Simulation summary

DFT (r2SCAN) run on Ca3Al2Ge4 (C2/m) finished: formation energy = -0.58 eV/atom
DFT (r2SCAN) run on Ti6RhP2 (P-62m) finished: formation energy = -0.90 eV/atom
DFT (r2SCAN) run on Mg3Au2Zn2 (Cmmm) finished: formation energy = -0.35 eV/atom
r2SCAN+rVV10 run on C6H6NO6PZn (P21/m) finished: formation energy = -0.84 eV/atom
DFT (r2SCAN) run on XA-type Fe2NiAl finished: formation energy = -0.29 eV/atom
DFT (r2SCAN) run on Sc3Rh3Ge2As (P-62m) finished: formation energy = -1.07 eV/atom
DFT (r2SCAN) run on MgPd2Ga8 (C2/m) finished: formation energy = -0.18 eV/atom
r2SCAN+rVV10 run on CuZr2Te4 (Fd-3m) finished: formation energy = -0.83 eV/atom
DFT (r2SCAN) run on ScPdCuAl (F-43m) finished: formation energy = -0.68 eV/atom
r2SCAN+rVV10 run on C8H7NO2S (P21/c) finished: formation energy = -0.10 eV/atom
DFT (r2SCAN) run on Ta2Nb4Au3C3 (C2/c) finished: formation energy = -0.48 eV/atom
DFT (r2SCAN) run on PdSbO4 (I41md) finished: formation energy = -1.05 eV/atom
DFT (r2SCAN) run on TlV2O6 (C2/m) finished: formation energy = -2.09 eV/atom
DFT (r2SCAN) run on SrPd4Zn8 (I4/mmm) finished: formation energy = -0.43 eV/atom
r2SCAN+rVV10 run on C28H24O4S4 (P-1) finished: formation energy = -0.10 eV/atom
DFT (r2SCAN) run on Ag2MgP2S6 (C2/c) finished: formation energy = -0.57 eV/atom
DFT (r2SCAN) run on Na3Y(BO3)2 (P21/c) finished: formation energy = -2.69 eV/atom
r2SCAN+rVV10 run on AgAuTe2Se2 (P2/c) finished: formation energy = -0.08 eV/atom
DFT (r2SCAN) run on Pd7In2Ga2 (P-1) finished: formation energy = -0.55 eV/atom
DFT (r2SCAN) run on Ba4MnN4 (P-1) finished: formation energy = -0.71 eV/atom
r2SCAN+U run on Sr2MnHfO6 (Fm-3m) finished: formation energy = -3.15 eV/atom
DFT (r2SCAN) run on Ag12Ga6Al (R-3) finished: formation energy = 0.03 eV/atom
r2SCAN+rVV10 run on Rb3Ce3GeS8 (R-3m) finished: formation energy = -1.71 eV/atom
DFT (r2SCAN) run on Sc8Ag2Al (C2/m) finished: formation energy = -0.14 eV/atom